Formula & Space group & Case & Theory & Remark & Result \\
\hline
monoclinic zirconium oxide & P21/c, No. 14 & N_i center, in its lowest form at each charge & DFT-HSE06 & not checked against measurements & ΔEf (q = +1, EF = E_VBM) at a hydrostatic volume change ΔV/V0 = -1.5% 45 meV; ΔEf (q = +1, EF = E_VBM) at a hydrostatic volume change ΔV/V0 = +1.5% -51 meV; formation enthalpy change of the defect in charge state +1 with -2% equibiaxial strain in the (001) plane, Fermi energy at the valence-band edge 172 meV; formation enthalpy change of the defect in charge state +1 with +2% equibiaxial strain in the (001) plane, Fermi energy at the valence-band edge -142 meV; ΔEf (q = +1, EF = E_VBM) at -1% strain under uniaxial stress along [100] -11 meV; ΔEf (q = +1, EF = E_VBM) at +1% strain under uniaxial stress along [100] 11 meV \\
α-quartz silicon dioxide & - & (V_Si + Li_i) complex, in its lowest form at each charge & DFT-HSE06 & the supercell may bias an open shell's anisotropy; not checked against measurements & ΔEf (q = -2, EF = E_VBM) at a hydrostatic volume change ΔV/V0 = -1.5% 37 meV; ΔEf (q = -2, EF = E_VBM) at a hydrostatic volume change ΔV/V0 = +1.5% -46 meV; formation enthalpy change of the defect in charge state -2 with -2% equibiaxial strain in the (001) plane, Fermi energy at the valence-band edge 172 meV; formation enthalpy change of the defect in charge state -2 with uniaxial loading along [100] to -1% strain, preferred orientation, Fermi energy at the valence-band edge 9 meV; formation enthalpy change of the defect in charge state -2 with uniaxial loading along [100] to +1% strain, preferred orientation, Fermi energy at the valence-band edge -122 meV \\